Calculated properties

Task: estimate the PBEsol result for lattice diffusion of S in Rh (remark: the same calculation in r2SCAN missed its lab check).
Answer: diffusion activation energy Q, including any defect formation 2.51 eV

Q: What does PBEsol give for O diffusion along the Σ27 (115)[1-10] symmetric tilt grain boundary in fcc Cu (remark: the same calculation in r2SCAN missed its lab check)?
A: The sum of migration energy along [1-10] and any defect formation energy is 0.37 eV, the sum of migration energy along [55-2] and any defect formation energy is 1.31 eV, the change in diffusion activation energy from bulk to boundary (direction of lowest activation energy) is -0.20 eV and the Q_gb,min − Q_bulk + E_seg is -1.00 eV.

Q: What does RPBE give for Cl diffusion along the (10-12)[1-210] symmetric tilt grain boundary in hcp Ru (remark: the same calculation in r2SCAN missed its lab check)?
A: The sum of migration energy along [1-210] and any defect formation energy is 1.92 eV, the sum of migration energy along [10-1-1] and any defect formation energy is 3.22 eV, the change in diffusion activation energy from bulk to boundary (direction of lowest activation energy) is -1.90 eV and the Q_gb,min − Q_bulk + E_seg is -2.81 eV.